With hybrid DFT (HSE06), we obtain for the (H(i) + O(P)) complex in 3C-GaP (charge +1, spin 1/2, about Cs symmetry, nucleus: Ga with 1 H at 2.19 Å and 3 P at 2.33 to 2.34 Å, with the most spin) (remark: this charge is never the stable one; the isotropic part lacks core polarization) a principal value of A(⁶⁹Ga) closest to zero of 671 MHz, a middle principal value of A(⁶⁹Ga) by magnitude of 672 MHz and a gallium-69 hyperfine parameter along the principal axis of strongest coupling of 975 MHz. With PBEsol on r2SCAN geometries, we obtain for Mn on B's site in ZrB2 (space group P6/mmm) (rich limits set by the pure elements or spontaneous vacancies, ignoring other compounds) (remark: not checked against measurements; may not be converged with the cell's size) a solution energy of Mn under Zr-rich conditions, relative to bulk Mn of 3.32 eV and a solution energy of Mn under B-rich conditions, relative to bulk Mn of 4.94 eV. Calculations on the (Si(La) + F(O)) complex in hexagonal La2O3 (charge 0, on the O site with 4 La at 2.37 to 2.45 Å, atom: O with 1 Si at 1.72 Å and 3 La at 2.51 to 2.75 Å, 1.7 Å from the defect) with PBEsol ΔSCF on r2SCAN geometries (remark: such values missed their lab check) yield a ΔE_B(O 1s) relative to the same site in the perfect lattice of 0.60 eV and a ΔE_B(O 1s) relative to the perfect-crystal O site average of 0.73 eV. With r2SCAN on r2SCAN+rVV10 geometries, we obtain for the adsorbed product of the step ZrCp(NMe2)3 → Zr(C5H5)(NMe2)2* + NMe2* on bare wurtzite ZnO(10-10) surface (at a coverage of 0.75/nm²) (remark: the product may have lower forms) an adsorption-induced vacuum level shift ΔE_vac (relative to the surface without adsorbate) of -1.02 eV. Calculations on the short-circuited Al/BaTiO3/Al heterostructure (tetragonal P4mm film, all layers (001)-oriented) (17 cation planes thick, ending in BaO, fcc Al strained to fit the film, started as one domain, polarity named as it started) with spin-polarized r2SCAN+rVV10 on geometries relaxed without spin (remark: the same calculation in HSE06 missed its lab check; the film split into two opposed domains, so its polarization and field are only means; an electrode reconstructed; sensitive to spin; carriers spilled into the film in r2SCAN+rVV10, so barriers and fields reflect a pinned band edge, not the interface; rough, as the potential in the film isn't linear) yield an n-type SBH (polarization away from the interface) of -0.40 eV, an electron barrier height for polarization directed toward the interface of -0.34 eV, a hole barrier Φ_h at the interface with negative bound polarization charge of 2.58 eV and a p-type Schottky barrier with polarisation pointing towards the interface of 2.52 eV. With DFT-PBEsol, we obtain for the band of the antisymmetric Ru-C stretch of CH bonded to two C and Ru (mixed with the skeletal bend at CH bonded to two C and Ru; one mode per cell) at the reacting site after the step Ru(chd)(CO)3 → Ru(chd)(CO)2* + CO (chd = 1,3-cyclohexadiene) on β-Si3N4(0001) (NH2: 6.0 nm⁻², NH: 6.0 nm⁻²) (cell covering 1.5 square nanometres) (remark: the product may have lower forms) a mean length of the bonds involved in the stretch of 2.190 Å. Calculations on an O vacancy near the interface of amorphous Al2O3 on monolayer MoS2 (2.6 Å into the amorphous Al2O3 from interface 2, total charge +1, reaction: H in the O vacancy → the vacancy + H on a nearby anion) with HISS (remark: one path at one site in one model; not checked against measurements) yield an activation barrier in the forward direction of 2.27 eV, an E_TS − E_FS of 0.76 eV and a ΔE_rxn of 1.52 eV. Calculations on the (Zr(Hf) + Nb(Hf)) complex in monoclinic HfO2 (space group P21/c) (charge 0, spin 1/2, about C1 symmetry, nucleus: Zr with 7 O at 2.04 to 2.27 Å, part of the defect, 3.92 Å from the atom with the most spin) with DD-PBE0 on HSE06 geometries (remark: hardly checked against measurements for such a metal; the isotropic part is numerically unsure by about 3 MHz; the isotropic part lacks core polarization) yield an isotropic hyperfine parameter a for zirconium-91 of -0.83 MHz. Calculations on the (Mn(Ga) + B(Ga)) complex in hexagonal GaN (charge state +2, Cs symmetry) with DFT (r2SCAN) yield a mean B–N distance (defect B to 3 N neighbours) of 1.532 Å and a net spin magnetic moment of 2 μ_B. Calculations on the reaction Si-H + H2S → Si-SH + H2 of one molecule with one Si-H bond in hydrogenated amorphous silicon carbide (SiC:H) with 42% H (modelled as Si40C44H60) (at one 1.49 Å bond picked for a low transition state, with the attacked Si bonded to 1 H and 3 C, and the leaving H to 1 Si) with transition-state theory on r2SCAN+rVV10 (remark: not checked against measurements; the glass is a bond-switching model; no tunnelling or back reaction) yield a log10 of the frequency factor in s⁻¹ at 900 °C, zero-point term included of 12.7. Calculations on a Mo(Al) center in α-Al2O3 (M_tot = 1 μ_B at q = -2, M_tot = 0 μ_B at q = -3) with hybrid DFT (HSE06) (remark: such values missed their lab check) yield a reorganisation energy λ for q = -2, starting at the q = -3 equilibrium geometry of 1.09 eV, a Huang–Rhys factor in charge state -2, starting from the geometry of charge state -3 of 13, an effective vibrational energy ħΩ of the charge -2 state along the -2/-3 configuration coordinate of 71 meV, a reorganisation energy λ for q = -3, starting at the q = -2 equilibrium geometry of 1.05 eV, a Huang–Rhys factor in charge state -3, starting from the geometry of charge state -2 of 13 and an effective vibrational energy ħΩ of the charge -3 state along the -2/-3 configuration coordinate of 69 meV. Calculations on the aqueous oxidation of the Si-Si bond of Si(OH)3-SiH(SiH3)2 (a cluster model of silicon) by HO2⁻ (3 further explicit waters, etchant at 1 mol/L, multistep oxidation) with LC-ωPBE-D3(BJ)/SMD//B3LYP-D4 (remark: this method missed its lab check; the change with temperature is unreliable) yield a log10 of the reaction rate per bond in 1/s from the Eyring equation at 80 °C with 1 M etchant of 3.7. Calculations on vacancy-mediated Ge diffusion in Ti2CN (space group I41/amd) (alloy with ordered site occupancy, diffusing atom at a Ti lattice site, forming a pair with a missing Ti atom) with optB86b-vdW on r2SCAN geometries (remark: not checked against measurements) yield a binding energy of the solute–vacancy pair (positive values mean binding) of 0.25 eV. With r2SCAN+rVV10//rev-vdW-DF2, we obtain for the reaction HCOOH* → HCOO* + H* on Rh(111) precovered with 2.5 Me-amd per nm² (1.57 nm² cell, Me-amd: N,N'-dimethylacetamidinate) (remark: the same calculation in rev-vdW-DF2 missed its lab check on clean surfaces' barriers; the slab's lower magnetic state isn't used; the clean surface's value is doubtful; the clean surface's cell may differ in width) a difference in gas-referenced transition-state energy between the covered and clean surfaces (covered − clean) of -0.12 eV. Calculations on dissociation of adsorbed CH3NCH into adsorbed CH3N and CH on the (101) surface of θ-CuAl2, Al/Cu-terminated with harmonic transition-state theory on RPBE//rev-vdW-DF2 (remark: a lower path, on which other bonds change too, may exist; a lower minimum than the products' lies just after the saddle) yield a common logarithm of the rate constant of the back reaction in s⁻¹ per site, at 300 °C and unit coverages of -2.3. With DFT (r2SCAN), we obtain for Sb on Au's site in AuAl2 (space group Fm-3m) a Sb Bader charge of -2.18 e, an atomic magnetic moment of antimony of 0 μ_B, a trace of the relaxation volume tensor of 12.4 Å³ and a shortest antimony-aluminum distance of 2.83 Å. Calculations on nitrogen vacancy (V_N) in the vicinity of the Si4O5N2/Si(001) interface (layer: amorphous Si4O5N2, distance from interface 1: 1.7 Å, bonded atoms: 3 Si) with TASK (remark: one site in one model; the carrier is trapped on other atoms nearby; its rebonding leaves an atom further out short of a bond; not converged with the cell's size; the same calculation in HSE06 missed its lab check) yield an E_t − E_v (0/-1), Si of 0.52 eV. With rev-vdW-DF2, we obtain for one Sc atom replacing one Al atom 5.7 Å under the Al-terminated (100) face of NiAl (remark: this method missed its lab check on pure metals; the clean slab may be magnetic) a Sc_Al defect formation energy with chemical potentials from solid Sc and solid Al of 0.51 eV. With HSE06 (partly with r2SCAN force constants) + T-matrix and Boltzmann transport, we obtain for a F(i) center in α-Ga2O3 (q = -1, without phonon-carrier scattering, orientational average) (remark: the same calculation in r2SCAN missed its lab check on dopants that give free carriers; the defect's scattering is probably a little low) a threshold defect concentration (10% decrease in lattice thermal conductivity κ_lat, 300 K) of 1.6e+20 per cm³. Calculations on the gas-phase protonolysis TS for SiF4 + (CH3)2NNH2 → SiF3NHN(CH3)2 + HF (reaction path with spin multiplicity 1) with ωB97X-D3(BJ) yield an interatomic distance R(H-F) of the incipient bond of 1.15 Å and a H–F Mayer bond order (forming bond) of 0.50. Calculations on Pt at the coincidence-lattice interface between Cu(111) and Si-terminated 3C-SiC(111) (area per solute 0.72 nm², supercell with 13:9 surface cells, rotation angle 13.9°, in-plane strains in SiC of -1.4% and -1.4%) with DFT-PBEsol (remark: not checked against measurements; an idealized interface, with no sites tried inside the SiC) yield a lowest segregation energy, referenced to a substitutional site in bulk Cu (negative values favour segregation) of -0.43 eV. Calculations on an O atom (bonded to 1 In, 2 Ga and 1 Zn; 4.00 Å from the defect) at interstitial H (charge -1; as a hydroxyl; nearest metals Zn at 2.3 Å, Ga at 2.6 Å, In at 2.7 Å, In at 2.7 Å and In at 2.8 Å) in amorphous InGaZnO_x (In/Ga/Zn molar ratio 1/2/1) with DFT (r2SCAN) (remark: not checked against measurements; a learned potential made the glass; metals trap two of the electrons, and in HSE06 such forms are almost never as stable as charge +1; includes a lasting rearrangement of the glass; without the cell's charged background, about 0.2 eV higher per unit of positive charge; with the core hole its sign may differ) yield an initial-state contribution to the O 1s binding energy shift from the average over O atoms in the defect-free film of 0.01 eV and a defect-induced initial-state shift in the O 1s binding energy of the same atom of -0.08 eV. With HSE06 ΔSCF on r2SCAN+rVV10 geometries, we obtain for a Ti atom (bonded to 4 N, and to As of the surface) of intact adsorbed Ti(NMe2)4 on bare GaAs(110) (coverage 0.74 per nm²) (remark: not checked against measurements; less sure, as electrons probably drifted into a level that the hole pulls down; less sure for a transition metal in a compound) a core-level Ti 2p3/2 binding-energy shift (relative to Ti bonded to 4 N in gaseous Ti(NMe2)4) of 0.59 eV. Calculations on a Ga atom (bonded to 4 O at 1.84 to 1.90 Å) in amorphous In-Ga-Zn oxide (In:Ga:Zn = 2:1:2) (defect-free, quenched sample 5) with LAK on r2SCAN geometries (remark: such values missed their lab check; a learned potential made the glass) yield a ⁷¹Ga quadrupole coupling constant (C_Q) of 23.2 MHz. With RPBE, we obtain for CdSe (space group P63mc) (WZ, [0001] tension, other σ_ij = 0) (remark: the same calculation in r2SCAN missed its lab check) an ideal tensile strength σ_ideal at the first Cauchy stress maximum of 5.32 GPa. Calculations on the gas-phase dissociative ionization e⁻ + Hdmamp → (CH3)2NCHC(CH3)2OH + H⁺ + 2 e⁻ (parent molecule: 1-dimethylamino-2-methyl-2-propanol) with CCSD(T)//ωB97X-D3(BJ) yield a 0 K thermochemical threshold energy of 17.54 eV. With r2SCAN+rVV10, we obtain for Zn-doped wurtzite BeO with Zn on 4.17% of cation sites (zero stress, one Be46Zn2O48 SQS supercell, coherent switching path through the planar layered-hexagonal structure) (remark: not checked against measurements) a ferroelectric switching energy barrier of 286.0 meV per formula unit and an energy of the switched state relative to the initial state, with the dopant sites unchanged of 0.0 meV per formula unit. With PBEsol + non-self-consistent spin-orbit coupling on rescaled r2SCAN geometries, we obtain for a free-standing 0.67 nm thick (101) film of Os2Al3 (space group I4/mmm) (11 atomic layers, both faces Al-terminated and cut 0.59 Å above the next Al layer, 300 K, current along [1-1-1]) (remark: not checked against measurements) a G_ball/W (ΔE_F = -0.2 eV) of 2.90 G₀/nm, a G_ball/W (ΔE_F = -0.1 eV) of 3.12 G₀/nm, a G_ball/W (ΔE_F = +0.1 eV) of 2.64 G₀/nm and a G_ball/W (ΔE_F = +0.2 eV) of 2.10 G₀/nm. With DFT-PBEsol, we obtain for the band of the antisymmetric Si-C stretch of CH3 bonded to Si (mixed with the motion of the slab's own bonds; rock of CH3 bonded to Si; 2 modes per cell) at the reacting site before the step O-SiMe3* + MoO2Cl2 → O-MoO2Cl* + SiMe3Cl (earlier: SiMe3(NMe2) binds at O-H and loses NMe2 as HNMe2) on α-cristobalite SiO2(101) with 4.9 single silanols per nm² (1.6 nm² cell) (remark: not checked against measurements; less sure, as it couples to atoms that were held) an infrared band strength per cell for out-of-plane polarisation of 0.1 km/mol. Calculations on TaBr5* + Al* → TaBr4* + AlBr* on Al-terminated Al3Ta(110) with an Al precoverage of 17.2 per nm² (1.4 nm² of surface per periodic cell) with harmonic transition-state theory on rev-vdW-DF2 (remark: this method missed its lab check on clean surfaces' barriers; the saddle has no imaginary mode on a rigid slab; may be too fast, as any rise to the separated fragments isn't counted) yield a log10 of the forward rate coefficient in s⁻¹ per surface site at 200 °C, for unit coverages of the reactants of 9.6, a log10 of the forward rate coefficient in s⁻¹ per surface site at 300 °C, for unit coverages of the reactants of 10.0 and a log10 of the forward rate coefficient in s⁻¹ per surface site at 400 °C, for unit coverages of the reactants of 10.3. Calculations on a Ga atom (bonded to 4 O; 3.33 Å from the defect) at interstitial H (charge +1; as a hydroxyl; nearest metals Ga at 2.5 Å, Ga at 2.5 Å, Ga at 3.3 Å, Zn at 3.4 Å and Ga at 3.5 Å) in amorphous InGaZnO_x (In/Ga/Zn molar ratio 1/3/2) with HSE06 on r2SCAN geometries (remark: such values missed their lab check; a learned potential made the glass) yield a ⁷¹Ga quadrupole coupling constant (C_Q) of 20.9 MHz. With rev-vdW-DF2, we obtain for the reaction MoOF4* → MoOF3* + F* on Mo(110) precovered with 23.2 B per nm² (1.12 nm² cell) (remark: this method missed its lab check on clean surfaces' barriers; DFT didn't follow the whole path) a transition-state energy relative to the adsorbed reactant of 0.14 eV and an energy of the activated complex relative to the reactant in the gas phase of -0.43 eV.